Computed values

r2SCAN+rVV10 gives NaPb2AcSe4 [I4/mmm] an average electron effective mass of 0.18 mₑ.
r²SCAN gives monoclinic Li5YO4 [#10] an average electron effective mass of 1.00 mₑ.
r²SCAN gives orthorhombic RbTaB2O6 [#31] an average electron effective mass of 1.00 mₑ.
r2SCAN+rVV10 predicts that PbSbF7 [P-1] has an average electron effective mass of 1.10 mₑ.
r²SCAN gives SrIn2Si2O8 [P21/c] an average electron effective mass of 0.48 mₑ.
r²SCAN gives monoclinic K2NHS2O6 (dipotassium imidodisulfate) [#15] an average electron effective mass of 0.56 mₑ.
r2SCAN+rVV10 predicts that tetragonal Rb2BiInTe4 [#121] has an average electron effective mass of 0.44 mₑ.
r2SCAN+rVV10 predicts that triclinic C9H17B10NO [#2] has an average electron effective mass of 8.80 mₑ.